Calculated properties

aqueous-phase Si–N bond cleavage of Si(OSiH₃)(NH₂)₂–NHSiH₃ (silicon oxynitride cluster) by F⁻ in the presence of NH₄⁺, associative reaction path, 1 M etchant as a preformed complex, 3 added explicit waters; B3LYP-D4/C-PCM (remark: this method missed its lab check; probably overstates the barrier, as another protonated group would leave first; ωB97M-V's Si-N barriers are far below those from measured etch rates); Gibbs energy rise at 25 °C (between the two points that set ωB97M-V's barrier): 46.7 kJ/mol
Si-Si cleavage reaction between F⁻(aq) and the Si(SiH₃)(OH)₂-SiH₃ cluster model of silicon, 4 additional explicit water molecules, 1 M etchant, associative mechanism; B3LYP-D4/C-PCM (remark: this method missed its lab check); Gibbs energy rise at 25 °C (between the two points that set ωB97M-V's barrier): 44.3 kJ/mol
aqueous-phase scission of the silicon–nitrogen bond in SiF₃-NHSi(CH₃)₃ (a molecular model for SiCN) by the F⁻ ion, 3 additional explicit water molecules, 1 M etchant, associative mechanism; B3LYP-D4/C-PCM (remark: this method missed its lab check; ωB97M-V's Si-N barriers are far below those from measured etch rates); Gibbs energy rise at 25 °C (between the two points that set ωB97M-V's barrier): 48.0 kJ/mol
aqueous-phase scission of the silicon–oxygen bond in Si(OSiH₃)F₂-OSiH₃ (a molecular model for SiO₂) by the F⁻ ion, 4 additional explicit water molecules, 1 M etchant, associative mechanism; B3LYP-D4/C-PCM (remark: this method missed its lab check); Gibbs energy rise at 25 °C (between the two points that set ωB97M-V's barrier): 45.1 kJ/mol
Ge-Ge bond cleavage in Ge(OH)F₂-GeH₃ (a cluster model of germanium) by OH⁻ in aqueous solution, 3 additional explicit water molecules, 1 M etchant, associative mechanism; B3LYP-D4/C-PCM (remark: this method missed its lab check; ωB97M-V's barriers for Ge and SiGe are far above those from measured etch rates); Gibbs energy rise at 25 °C (between the two points that set ωB97M-V's barrier): 133.5 kJ/mol
aqueous reaction of H₃PO₄ plus H₃O⁺ with B(OH)F-OSi(OH)₃ (a cluster representing borosilicate glass) that breaks the B-O bond, associative reaction path, 1 M etchant as a preformed complex, 3 added explicit waters; B3LYP-D4/C-PCM (remark: this method missed its lab check); Gibbs energy rise at 25 °C (between the two points that set ωB97M-V's barrier): 35.4 kJ/mol
Ga–N bond-breaking step in the wet etching of GaN (modeled by the Ga(OH)₂(H₂O)-NHGa(OH)₂(H₂O) cluster) by CH3COOH(aq), microsolvated by 3 extra waters, 1 mol/L etchant, metal binds the entering ligand first; B3LYP-D4/C-PCM (remark: this method missed its lab check; the metal has fewer neighbors than in many solids, so may react far more easily than its film; the metal may hold too few waters; ωB97M-V's barriers on metals are below measured ones; forms with a further bridge, which can be much lower, were left out); Gibbs energy rise at 25 °C (between the two points that set ωB97M-V's barrier): 54.6 kJ/mol
aqueous-phase hydrolysis of the Si-O linkage by H₃O⁺ in the Si(OH)₂F-OSi(OH)₃ cluster representing SiO₂, 6 additional explicit water molecules, 1 M etchant, associative mechanism; B3LYP-D4/C-PCM (remark: this method missed its lab check; probably too high, as the hydronium must stay beside the bond); Gibbs energy rise at 25 °C (between the two points that set ωB97M-V's barrier): 48.4 kJ/mol
wet-etch step in which aqueous OH⁻ breaks the Si-N bond of the SiCN cluster model SiF₃-NHSi(CH₃)₃, 3 additional explicit water molecules, 1 M etchant, associative mechanism; B3LYP-D4/C-PCM (remark: this method missed its lab check; another path, with a much lower barrier, may be taken instead; ωB97M-V's Si-N barriers are far below those from measured etch rates); Gibbs energy rise at 25 °C (between the two points that set ωB97M-V's barrier): 41.3 kJ/mol
reaction in which H₂SO₅ in water oxidizes the germanium–silicon bond of the SiGe model cluster Ge(OH)₃-SiH₃, stepwise oxidation by 1 molar preassociated etchant with 3 added explicit waters; B3LYP-D4/C-PCM (remark: this method missed its lab check; ωB97M-V's barriers for Ge and SiGe are far above those from measured etch rates); Gibbs energy rise at 25 °C (between the two points that set ωB97M-V's barrier): 55.7 kJ/mol
Si–Si cleavage step in silicon wet etching by aqueous OH⁻ with N(CH₃)₄⁺ (cluster model SiF₃-SiH₃), associative reaction path, 1 M etchant as a preformed complex, 3 added explicit waters; B3LYP-D4/C-PCM (remark: this method missed its lab check); Gibbs energy rise at 25 °C (between the two points that set ωB97M-V's barrier): 92.3 kJ/mol
aqueous reaction Si(OH)₃-CH₃ + H2O (Si–C cleavage, low-k organosilicate cluster model), in neat water with 4 additional explicit waters, direct route without adduct formation; B3LYP-D4/C-PCM (remark: this method missed its lab check); Gibbs energy rise at 25 °C (between the two points that set ωB97M-V's barrier): 218.2 kJ/mol